First-principles data

In6AlGaSe8 (space group P-42m)
functional: DFT-PBEsol
remark: doubtful: the cell and its end members may not have kept one structure
energy of mixing from In3GaSe4 and In3AlSe4 in the I-42m structure: 0.016 meV/atom